DFT results

| formula | space group | functional | energy offset between the first and second valence bands [eV] |
|---|---|---|---|
| Na4Li2SnO5 (sodium lithium tin oxide) | I4mm, No. 107 | r2SCAN meta-GGA | 0.30 |
| intermetallic LiNbIrAl | F-43m, No. 216 | r2SCAN meta-GGA | 1.96 |
| LaAgTiO4 | P4/nmm | r2SCAN meta-GGA | 0.00 |
| CrO3 | Pmc21 | r2SCAN+rVV10 | 0.05 |